mBEEF gives Al4CF6O (space group No. 160) (remark: doubtful: it includes the strain energy of another functional's geometry) a ΔE_f of -2.17 eV atom⁻¹.

PBEsol gives Ge2NbNi (space group No. 129) (spins ferromagnetic) a ΔE_f of -0.45 eV atom⁻¹.

BEEF-vdW gives BiF8K2Lu (space group No. 123) (remark: doubtful: it includes the strain energy of another functional's geometry) a ΔE_f of -3.20 eV atom⁻¹.

MACE-MPA-0 (machine-learned potential) gives Co2MnTi (space group No. 123) a ΔE_f of -0.26 eV atom⁻¹.

HSE06 gives CrPTi (space group No. 189) (remark: doubtful: it includes the strain energy of another functional's geometry) a ΔE_f of -0.75 eV atom⁻¹.

PBEsol gives NbSi2Ti3 (space group No. 63) a ΔE_f of -0.73 eV atom⁻¹.

PBEsol gives BaAuSn (space group P63/mmc) a ΔE_f of -0.69 eV atom⁻¹.

SCAN gives O6SSrZr (space group No. 149) (remark: doubtful: it includes the strain energy of another functional's geometry) a ΔE_f of -2.43 eV atom⁻¹.

LDA predicts that AgAlGeS4 (space group No. 1) (remark: doubtful: it includes the strain energy of another functional's geometry) has a ΔE_f of -0.55 eV atom⁻¹.

rSCAN gives GeRu3Si2Ti3 (space group No. 174) (remark: doubtful: it includes the strain energy of another functional's geometry) a ΔE_f of -0.85 eV atom⁻¹.

RPA@r2SCAN predicts that F6GeLiRb (space group No. 149) has a ΔE_f of -2.91 eV atom⁻¹.

MACE-MPA-0 (machine-learned potential) predicts that CrN3Ti2 (space group No. 139) has a ΔE_f of -1.35 eV atom⁻¹.

PBEsol predicts that Ni2O6ScTa (space group No. 146) has a ΔE_f of -2.18 eV atom⁻¹.

TM gives TaPt6Sb (space group P4/mmm) a ΔE_f of -0.43 eV atom⁻¹.

r²SCAN predicts that K2PRb (space group No. 123) (P4/mmm order with 67% unlike pairs) has a ΔE_f of -0.07 eV atom⁻¹.

PET-OMat-S+D3(BJ) (machine-learned potential) gives Mg2CdBr6 (space group C2/m) a ΔE_f of -1.56 eV atom⁻¹.